[rev-vdW-DF2] uncoated AlN(10-10) substrate, ordered monolayer of the carboxylic acid C19H38O2 (R-COOH → RCOO* + H*, R = octadecyl, H* on a surface anion), Γ = 2.59 molecules nm⁻², 2/cell (remark: not checked against measurements): reaction energy per molecule (from the uncoated surface and the gas, negative if favourable) = -5.86 eV, reaction energy per area (from the uncoated surface and the gas, negative if favourable) = -15.2 eV/nm²
[r²SCAN+rVV10 on rev-vdW-DF2 geometries] Pt(111) (clean surface), ordered monolayer of the carboxylic acid C11H5F17O2 (R-COOH → RCOO* + ½ H2, R = 1H,1H,2H,2H-perfluorodecyl), Γ = 3 molecules nm⁻², 1/cell (remark: not checked against measurements): reaction energy per molecule (from the uncoated surface and the gas, negative if favourable) = -1.32 eV, work function of the uncoated surface = 5.84 eV
[rev-vdW-DF2] bare Ir(111), ordered monolayer of the carboxylic acid C13H26O2 (R-COOH → RCOO* + ½ H2, R = dodecyl), 4.49 molecules per nm², 2 per cell (remark: not checked against measurements; a thicker slab probably binds a little more strongly): reaction energy per molecule (from the uncoated surface and the gas, negative if favourable) = -1.76 eV, reaction energy per area (from the uncoated surface and the gas, negative if favourable) = -7.9 eV/nm²
[r²SCAN+rVV10 on rev-vdW-DF2 geometries] Au(111) (clean surface), ordered monolayer of the thiol C11H24OS (R-SH → RS* + ½ H2, R = 11-hydroxyundecyl), Γ = 3.92 molecules nm⁻², 2/cell (remark: not checked against measurements; without the metal adatoms that real thiolates bind; without the herringbone reconstruction): reaction energy per molecule (from the uncoated surface and the gas, negative if favourable) = -1.57 eV
[rev-vdW-DF2] bare monoclinic HfO2(001) substrate, ordered monolayer of the thiol C6H5F9S (R-SH → RS* + H*, R = 1H,1H,2H,2H-perfluorohexyl, H* on a surface anion), Γ = 1.9 molecules nm⁻², 1/cell (remark: not checked against measurements; the surface may rebuild to a lower form; includes a rearrangement of the surface): reaction energy per molecule (from the uncoated surface and the gas, negative if favourable) = -2.23 eV, reaction energy per area (from the uncoated surface and the gas, negative if favourable) = -4.2 eV/nm²
[BEEF-vdW on rev-vdW-DF2 geometries] bare rutile TiO2(110), ordered monolayer of the carboxylic acid C13H26O2 (R-COOH → RCOO* + H*, R = dodecyl, H* on a surface anion), 2.61 molecules per nm², 1 per cell (remark: not checked against measurements; sensitive to the slab's thickness): reaction energy per molecule (from the uncoated surface and the gas, negative if favourable) = -2.00 eV
[optB88-vdW on rev-vdW-DF2 geometries] Mo(110) (clean surface), ordered monolayer of the carboxylic acid C7H5F9O2 (R-COOH → RCOO* + ½ H2, R = 1H,1H,2H,2H-perfluorohexyl), Γ = 3.58 molecules nm⁻², 1/cell (remark: not checked against measurements; a carboxylate has bent over, and binds through its carbon too): reaction energy per molecule (from the uncoated surface and the gas, negative if favourable) = -3.00 eV
[r²SCAN+rVV10 on rev-vdW-DF2 geometries] (0001) face of 4H-SiC fully covered with OH, one on each surface Si atom, ordered monolayer of the aminosilane C10H12F5NSi (O-H* + R-SiMe2(NMe2) → O-SiMe2R* + HNMe2, R = pentafluorophenyl), Γ = 2.44 molecules nm⁻², 1/cell (remark: not checked against measurements; on the hexagonally stacked one of this polytype's two terraces): reaction energy per molecule (from the uncoated surface and the gas, negative if favourable) = 0.13 eV
[r²SCAN+rVV10 on rev-vdW-DF2 geometries] bare Co(0001), ordered monolayer of the phosphonic acid C12H24F3O3P (R-PO(OH)2 → RPO3H* + ½ H2, R = 12,12,12-trifluorododecyl), 3.17 molecules per nm², 1 per cell (remark: not checked against measurements): reaction energy per molecule (from the uncoated surface and the gas, negative if favourable) = -2.80 eV, work function of the uncoated surface = 5.11 eV
[rev-vdW-DF2] bare CoSi2(111), ending in a Si-Co-Si trilayer, ordered monolayer of the amine C4H11N (R-NH2 → RNH2*, R = butyl), Γ = 5.47 molecules nm⁻², 2/cell (remark: not checked against measurements; not every molecule is bonded to the surface): reaction energy per molecule (from the uncoated surface and the gas, negative if favourable) = -0.83 eV, reaction energy per area (from the uncoated surface and the gas, negative if favourable) = -4.5 eV/nm²
[rev-vdW-DF2] bare Ru(0001), ordered monolayer of the carboxylic acid C19H38O2 (R-COOH → RCOO* + ½ H2, R = octadecyl), 4.54 molecules per nm², 2 per cell (remark: not checked against measurements): reaction energy per molecule (from the uncoated surface and the gas, negative if favourable) = -2.78 eV, reaction energy per area (from the uncoated surface and the gas, negative if favourable) = -12.6 eV/nm², work function of the uncoated surface = 5.34 eV
[r²SCAN+rVV10 on rev-vdW-DF2 geometries] Ag(111) (clean surface), ordered monolayer of the phosphonic acid C6H2F5O3P (R-PO(OH)2 → RPO3H* + ½ H2, R = pentafluorophenyl), Γ = 2.78 molecules nm⁻², 1/cell (remark: not checked against measurements): reaction energy per molecule (from the uncoated surface and the gas, negative if favourable) = -1.68 eV, work function of the uncoated surface = 4.53 eV
[rev-vdW-DF2] bare rutile SnO2(110), ordered monolayer of the phosphonic acid C11H25O4P (R-PO(OH)2 → RPO3H* + H*, R = 11-hydroxyundecyl, H* on a surface anion), Γ = 3.11 molecules nm⁻², 2/cell (remark: not checked against measurements; sensitive to the slab's thickness; a proton has passed between the heads, so the equation gives their average form): reaction energy per molecule (from the uncoated surface and the gas, negative if favourable) = -4.18 eV, reaction energy per area (from the uncoated surface and the gas, negative if favourable) = -13.0 eV/nm²
[r²SCAN+rVV10 on rev-vdW-DF2 geometries] Pd(111) (clean surface), ordered monolayer of the carboxylic acid C9H18O2 (R-COOH → RCOO* + ½ H2, R = octyl), Γ = 4.36 molecules nm⁻², 2/cell (remark: not checked against measurements; r2SCAN+rVV10's magnetism here may be an artefact): reaction energy per molecule (from the uncoated surface and the gas, negative if favourable) = -1.06 eV, work function of the uncoated surface = 5.34 eV
[optB88-vdW on rev-vdW-DF2 geometries] uncoated TiC(100) substrate, ordered monolayer of the thiol C6H6S (R-SH → RS* + ½ H2, R = phenyl), Γ = 4.29 molecules nm⁻², 2/cell (remark: not checked against measurements): reaction energy per molecule (from the uncoated surface and the gas, negative if favourable) = -1.09 eV
[BEEF-vdW on rev-vdW-DF2 geometries] uncoated NiAl(110) substrate, ordered monolayer of the amine C4H11N (R-NH2 → RNH2*, R = butyl), Γ = 3.46 molecules nm⁻², 2/cell (remark: not checked against measurements): reaction energy per molecule (from the uncoated surface and the gas, negative if favourable) = -0.78 eV, work function of the uncoated surface = 4.91 eV
[BEEF-vdW on rev-vdW-DF2 geometries] Ni(111) (clean surface), ordered monolayer of the phosphonic acid C12H11O3P (R-PO(OH)2 → RPO3H* + ½ H2, R = biphenyl-4-yl), Γ = 3.85 molecules nm⁻², 2/cell (remark: not checked against measurements): reaction energy per molecule (from the uncoated surface and the gas, negative if favourable) = -1.51 eV, work function of the uncoated surface = 5.28 eV
[optB88-vdW on rev-vdW-DF2 geometries] Cu(100) (clean surface), ordered monolayer of the alkyne C8H6 (R-C≡CH → RCC* + ½ H2, R = phenyl), Γ = 4.51 molecules nm⁻², 2/cell (remark: not checked against measurements): reaction energy per molecule (from the uncoated surface and the gas, negative if favourable) = -1.45 eV
[optB88-vdW on rev-vdW-DF2 geometries] bare Rh(111), ordered monolayer of the amine C12H27N (R-NH2 → RNH2*, R = dodecyl), 4.6 molecules per nm², 2 per cell (remark: not checked against measurements): reaction energy per molecule (from the uncoated surface and the gas, negative if favourable) = -2.34 eV
[r²SCAN+rVV10 on rev-vdW-DF2 geometries] unpassivated (10-10) face of wurtzite ZnO, ordered monolayer of the phosphonic acid C10H6F17O3P (R-PO(OH)2 → RPO3H* + H*, R = 1H,1H,2H,2H-perfluorodecyl, H* on a surface anion), Γ = 2.39 molecules nm⁻², 2/cell (remark: not checked against measurements): reaction energy per molecule (from the uncoated surface and the gas, negative if favourable) = -4.35 eV
[rev-vdW-DF2] Al(111) (clean surface), ordered monolayer of the carboxylic acid C7H5F9O2 (R-COOH → RCOO* + ½ H2, R = 1H,1H,2H,2H-perfluorohexyl), Γ = 2.9 molecules nm⁻², 1/cell (remark: not checked against measurements; a thicker slab binds a little more weakly): reaction energy per molecule (from the uncoated surface and the gas, negative if favourable) = -2.19 eV, reaction energy per area (from the uncoated surface and the gas, negative if favourable) = -6.3 eV/nm²
[rev-vdW-DF2] hydroxyl-covered m-ZrO2(-111) bearing 4.5 bridging OH/nm², ordered monolayer of the silanetriol C6H8O3Si (O-H* + R-Si(OH)3 → O-Si(OH)2R* + H2O, R = phenyl), Γ = 4.51 molecules nm⁻², 2/cell (remark: not checked against measurements; the silanes aren't cross-linked; includes a rearrangement of the surface): reaction energy per molecule (from the uncoated surface and the gas, negative if favourable) = -1.33 eV, reaction energy per area (from the uncoated surface and the gas, negative if favourable) = -6.0 eV/nm²
[optB88-vdW on rev-vdW-DF2 geometries] α-Al2O3 (surface orientation (1-102), no adsorbates), ordered monolayer of the carboxylic acid C13H26O2 (R-COOH → RCOO* + H*, R = dodecyl, H* on a surface anion), Γ = 2.74 molecules nm⁻², 2/cell (remark: not checked against measurements): reaction energy per molecule (from the uncoated surface and the gas, negative if favourable) = -4.31 eV
[r²SCAN+rVV10 on rev-vdW-DF2 geometries] bare (0001) surface of θ-TaN ending in an Ta layer, ordered monolayer of the thiol C8H18S (R-SH → RS* + ½ H2, R = octyl), Γ = 4.48 molecules nm⁻², 1/cell (remark: not checked against measurements; the uncoated surface has a lower, rebuilt form): reaction energy per molecule (from the uncoated surface and the gas, negative if favourable) = -3.82 eV
[r²SCAN+rVV10 on rev-vdW-DF2 geometries] Ta(110) (clean surface), ordered monolayer of the amine C12H27N (R-NH2 → RNH2*, R = dodecyl), Γ = 3.72 molecules nm⁻², 2/cell (remark: not checked against measurements): reaction energy per molecule (from the uncoated surface and the gas, negative if favourable) = -2.09 eV, work function of the uncoated surface = 5.01 eV
[optB88-vdW on rev-vdW-DF2 geometries] uncoated GaN(10-10) substrate, ordered monolayer of the thiol C11H24OS (R-SH → RS* + H*, R = 11-hydroxyundecyl, H* on a surface anion), Γ = 2.43 molecules nm⁻², 2/cell (remark: not checked against measurements): reaction energy per molecule (from the uncoated surface and the gas, negative if favourable) = -3.99 eV
[optB88-vdW on rev-vdW-DF2 geometries] bare rutile GeO2(110), ordered monolayer of the phosphonic acid C10H6F17O3P (R-PO(OH)2 → RPO3H* + H*, R = 1H,1H,2H,2H-perfluorodecyl, H* on a surface anion), 3.74 molecules per nm², 2 per cell (remark: not checked against measurements; sensitive to the slab's thickness; a proton has passed between the heads, so the equation gives their average form): reaction energy per molecule (from the uncoated surface and the gas, negative if favourable) = -3.77 eV
[optB88-vdW on rev-vdW-DF2 geometries] β-Mo2N, clean (001) surface, ordered monolayer of the amine C18H39N (R-NH2 → RNH2*, R = octadecyl), Γ = 5.54 molecules nm⁻², 1/cell (remark: not checked against measurements; r2SCAN+rVV10's magnetism here may be an artefact; the uncoated surface has a lower, rebuilt form): reaction energy per molecule (from the uncoated surface and the gas, negative if favourable) = -3.06 eV
[optB88-vdW on rev-vdW-DF2 geometries] bare tetragonal SrTiO3(001), TiO2-ended, ordered monolayer of C6H6O (R-OH → RO* + H*, R = phenyl, H* on a surface anion), Γ = 3.3 molecules nm⁻², 1/cell (remark: not checked against measurements): reaction energy per molecule (from the uncoated surface and the gas, negative if favourable) = -1.92 eV
[BEEF-vdW on rev-vdW-DF2 geometries] bare monoclinic WO3(001) substrate, ordered monolayer of the thiol C6HF5S (R-SH → RS* + H*, R = pentafluorophenyl, H* on a surface anion), Γ = 1.84 molecules nm⁻², 1/cell (remark: not checked against measurements; protons moved, so the layer isn't quite the equation's product): reaction energy per molecule (from the uncoated surface and the gas, negative if favourable) = -0.59 eV
[optB88-vdW on rev-vdW-DF2 geometries] β-Ga2O3, clean (010) surface, ordered monolayer of the phosphonic acid C10H6F17O3P (R-PO(OH)2 → RPO3H* + H*, R = 1H,1H,2H,2H-perfluorodecyl, H* on a surface anion), Γ = 1.46 molecules nm⁻², 1/cell (remark: not checked against measurements; the uncoated surface has a lower, rebuilt form; protons moved, so the layer isn't quite the equation's product): reaction energy per molecule (from the uncoated surface and the gas, negative if favourable) = -5.47 eV
[rev-vdW-DF2] uncoated RuO2(110) substrate, ordered monolayer of the phosphonic acid C4H11O3P (R-PO(OH)2 → RPO3H* + H*, R = butyl, H* on a surface anion), Γ = 5.1 molecules nm⁻², 2/cell (remark: not checked against measurements; r2SCAN+rVV10's magnetism here may be an artefact; not every molecule is bonded to the surface; a proton has passed between the heads, so the equation gives their average form; without spin, though the layer may be magnetic): reaction energy per molecule (from the uncoated surface and the gas, negative if favourable) = -2.67 eV, reaction energy per area (from the uncoated surface and the gas, negative if favourable) = -13.6 eV/nm²